DFT results

trigonal N2 Si1 Zn1 (space group No. 156), biaxially strained by +1.5% in the (0001) plane by MACE-MPA-0 (machine-learned potential) => volume per atom 11.1 Å³ per atom